Calculated properties

EAM (force field) run on Co₃NiCu₈ [No. 164] finished: C44 = 48.25 GPa, maximum phonon frequency at Γ (simulation cell) = 292.6 cm^-1, enthalpy of mixing ΔH_mix from the P3̄m1 end members NiCu₂ and CoCu₂ = 0.162 meV per atom, ν_VRH = 0.310, aggregate compressional wave velocity VP = 4.863 km s⁻¹, polycrystalline transverse sound velocity = 2.553 km s⁻¹
MACE-MPA-0 (machine-learned potential) run on TiVWN₃ [No. 174] finished: C44 = 137.7 GPa, ν_VRH = 0.297, aggregate compressional wave velocity VP = 8.035 km s⁻¹, polycrystalline transverse sound velocity = 4.319 km s⁻¹, θD^el = 678.3 K
PET-OMat-S (machine-learned potential) run on YAuSe₂ [No. 166] finished: C44 = 2.40 GPa, ν_VRH = 0.415
PET-OMAD-S (machine-learned potential) run on In₃AlAsSb₃ [No. 156] finished: C44 = 19.13 GPa, ν_VRH = 0.296, empirically predicted hardness HV = 3.268 GPa, aggregate compressional wave velocity VP = 3.740 km s⁻¹, polycrystalline transverse sound velocity = 2.013 km s⁻¹, θD^el = 211.8 K
SevenNet-0 (machine-learned potential) run on TaNbMo₃ [No. 107] finished: C44 = 38.31 GPa, ν_VRH = 0.420, aggregate compressional wave velocity VP = 5.040 km s⁻¹, polycrystalline transverse sound velocity = 1.867 km s⁻¹, θD^el = 246.3 K
PET-OMAD-S (machine-learned potential) run on α-mercury sulfide finished: C44 = 18.37 GPa, ν_VRH = 0.253, aggregate compressional wave velocity VP = 2.263 km s⁻¹, polycrystalline transverse sound velocity = 1.302 km s⁻¹, θD^el = 150.8 K [lab value: C44 = 21.4 GPa (cinnabar, single crystal), longitudinal speed of sound = 2.4 km/s (cinnabar), transverse speed of sound = 1.27 km/s (cinnabar); HgS (phase not stated): Debye temperature = 152 K (calorimetric, extrapolated to 0 K)]
BEEF-vdW run on PbZn3Se3Te [P3m1] finished: C44 = -41.76 GPa
PET-MAD-S 1.6 (machine-learned potential) run on Hf₂TiAg [No. 123] finished: C44 = 68.73 GPa, ν_VRH = 0.346, aggregate compressional wave velocity VP = 3.779 km s⁻¹, polycrystalline transverse sound velocity = 1.834 km s⁻¹, θD^el = 227.4 K